Calculated properties

Crystal, System, Method, Length of the newly formed Zn-N bond in the product [Å]
otherwise bare GaN(10-10), "reaction Zn(C2H5)2(g) + NH2* → NH(ZnC2H5)* + C2H6(g) (exchange with a surface group; the two bonds swap partners) at a surface Ga atom, H on an adjacent N, 1.32 nm² surface cell", r2SCAN+rVV10, 1.86